DFT results

| compound | space group | functional | result |
|---|---|---|---|
| Ti3Fe2Ag | P4/mmm | r2SCAN+SOC | magnetic anisotropy constant K -0.20 MJ/m³; magnetocrystalline energy -0.055 meV per magnetic atom |
| Fe-Pd-Pt compound Fe₂PdPt₆ | C2/m, monoclinic | r2SCAN+SOC | magnetic anisotropy constant K 3.94 MJ/m³; magnetocrystalline energy 1.6 meV per magnetic atom; magnetocrystalline anisotropy field μ₀H_A 13 T; magnetic hardness parameter √(K/(μ₀M_s²)) 2.83; upper bound on (BH)_max 123 kJ/m³ |